DFT results

## hexagonal ruthenium (No. 194), N-O interstitial pair, 2.23 Å pair in a 96-site cell, first shells of 4 Ru for N and 4 Ru for O, 1 host atom common to both
RPBE on rescaled r²SCAN geometries results
remark: not checked against measurements
E_bind (> 0 attractive, < 0 repulsive): -1.003 eV